| crystal | symmetry | system | method | remark | result |
|---|---|---|---|---|---|
| diamond cubic Si | Fd-3m | Cu on Si's site, charge -2, spin 1/2, about Cs symmetry, nucleus: Si with 1 Cu at 2.27 Å and 3 Si at 2.33 to 2.37 Å, 3.61 Å from the atom with the most spin, mean of 2 alike | hybrid DFT (HSE06) | the isotropic part lacks core polarization | isotropic ²⁹Si hyperfine coupling a -53.5 MHz; axial ²⁹Si hyperfine coupling b (A∥ = a + 2b) -7.65 MHz |
| monoclinic GaInO4Zn | P2/m, no. 10 | Zn antisite on the Ga site, Ga and Zn ordered in rows, charge -1, atom: O with 1 Ga at 1.86 Å and 3 Zn at 1.95 to 2.21 Å, 2.0 Å from the defect | HSE06 ΔSCF on r²SCAN geometries | such values missed their lab check | core-level O 1s binding-energy shift (relative to the same site in the perfect crystal) -0.82 eV; core-level O 1s binding-energy shift (relative to the mean over O's sites in the perfect crystal) -0.55 eV |
| orthorhombic Ca2MgPd2 | Immm, no. 71 | - | DFT (PBEsol) | - | lattice constant a 4.3084 Å; lattice constant b 5.8289 Å; lattice constant c 8.7774 Å |
| Si–H bond cleavage in SiHF2-H by HF2⁻ in aqueous solution | - | microsolvated by 3 extra waters, 1 mol/L etchant, associative route | ωB97M-V/SMD//B3LYP-D4 | this method missed its lab check | gas-phase electronic part of the Gibbs energy barrier at 25 °C 90.6 kJ/mol; continuum solvation part of the Gibbs energy barrier at 25 °C -55.0 kJ/mol; zero-point part of the Gibbs energy barrier at 25 °C -1.8 kJ/mol; thermal enthalpy part of the Gibbs energy barrier at 25 °C -4.7 kJ/mol; entropic (-TΔS) part of the Gibbs energy barrier at 25 °C 11.4 kJ/mol |